formula & system & functional & remark & result \\
\hline
loss of one O atom from adsorbed CH$_{3}$O to the Ir(100) surface, leaving CH$_{3}$* and O* & - & harmonic transition-state theory on RPBE//rev-vdW-DF2 & - & log10 k$_{fwd}$ (s⁻¹) at 200 °C -4.0; log10 k$_{fwd}$ (s⁻¹) at 300 °C -0.9; log10 k$_{fwd}$ (s⁻¹) at 400 °C 1.2; log10 of the backward rate constant in site⁻¹ s⁻¹ at 300 °C and unit coverages -2.7 \\
Mo((CH$_{3}$)$_{3}$CN)2(N(CH$_{3}$)$_{2}$)2* → Mo((CH$_{3}$)$_{3}$CN)(N(CH$_{3}$)$_{2}$)2* + (CH$_{3}$)$_{3}$CN* on Mo(110) at an Zn precoverage of 14.3 nm⁻² & in-plane cell area 1.75 nm² & harmonic transition-state theory on RPBE//rev-vdW-DF2 & may be too fast, as any rise to the separated fragments isn't counted; the reactant is unbound in this method, so this means little & log10 k$_{fwd}$ (s⁻¹) at 200 °C -15.7; log10 k$_{fwd}$ (s⁻¹) at 300 °C -11.0; log10 k$_{fwd}$ (s⁻¹) at 400 °C -7.6 \\